With PBEsol, we obtain for CsICl6 [R-3m] a volume of 31.7 Å³ per atom.